DFT results

PBE predicts that WMoO₅ (Amm2, no. 38) (-1.5% biaxial strain in the (100) plane, other dimensions held) has a mean distance to the nearest neighbour of 1.893 Å, a shortest distance from Mo to its first shell of neighbours of 1.872 Å and a longest distance from Mo to its first shell of neighbours of 2.174 Å.

r2SCAN gives TiSF₂ (P4/mmm, no. 123) (on the lattice of HfSF2) a mean distance to the nearest neighbour of 2.155 Å and a mean distance from the Ti site to its 4 nearest neighbours of 2.067 Å.

PBE gives SnSi5C6 (P3m1) (+2.4% uniaxial strain along [0001], other dimensions held) a mean distance to the nearest neighbour of 1.935 Å, a shortest distance from C to its first shell of neighbours of 1.877 Å and a longest distance from C to its first shell of neighbours of 2.075 Å.

PBEsol gives ScTiBiAlO₆ (R3, no. 146) (+1.6% biaxial strain in the (0001) plane, other dimensions held) a mean distance to the nearest neighbour of 1.994 Å, a shortest distance from Bi to its first shell of neighbours of 2.296 Å and a longest distance from Bi to its first shell of neighbours of 2.296 Å.

PBEsol gives InGaN2 (Cm) (+1.8% shear strain between [100] and [010]) a mean distance to the nearest neighbour of 1.998 Å, a shortest distance from Ga to its first shell of neighbours of 1.923 Å and a longest distance from Ga to its first shell of neighbours of 2.015 Å.

PBE predicts that half-Heusler HfNiSn (F4̄3m, no. 216) (-4.5% uniaxial strain along [111], other dimensions held) has a mean distance to the nearest neighbour of 2.546 Å, a shortest distance from Ni to its first shell of neighbours of 2.541 Å and a longest distance from Ni to its first shell of neighbours of 2.631 Å.

r2SCAN predicts that Ta₆C₅ (C2/m, no. 12) (on the lattice of Mo6C5) has a mean distance to the nearest neighbour of 2.139 Å and a mean distance from the Ta site to its 5 nearest neighbours of 2.178 Å.

PBEsol predicts that SrSeO₄ (F4̄3m, no. 216) (on the lattice of BaSeO4) has a mean distance to the nearest neighbour of 1.906 Å and a mean distance from the Sr site to its 12 nearest neighbours of 3.135 Å.

PBE+D3(BJ) predicts that CaSe2 (I4/mmm) (+3% uniaxial strain along [001], other dimensions held) has a mean distance to the nearest neighbour of 2.649 Å, a shortest distance from Se to its first shell of neighbours of 2.462 Å and a longest distance from Se to its first shell of neighbours of 2.462 Å.

PBEsol gives Ge5Si7 (Cm) (+1% biaxial strain in the (001) plane, other dimensions held) a mean distance to the nearest neighbour of 2.392 Å, a shortest distance from Ge to its first shell of neighbours of 2.408 Å and a longest distance from Ge to its first shell of neighbours of 2.482 Å.

PBE predicts that ordered NiGe₀.₅Si₀.₅ (Pmc2₁, no. 26) (-1.5% biaxial strain in the (100) plane, other dimensions held) has a mean distance to the nearest neighbour of 2.301 Å, a shortest distance from Si to its first shell of neighbours of 2.275 Å and a longest distance from Si to its first shell of neighbours of 2.754 Å.

PBEsol gives CaTaO3 (Pm-3m) (+1.5% uniaxial strain along [110], other dimensions held) a mean distance to the nearest neighbour of 2.164 Å, a shortest distance from Ca to its first shell of neighbours of 2.819 Å and a longest distance from Ca to its first shell of neighbours of 2.861 Å.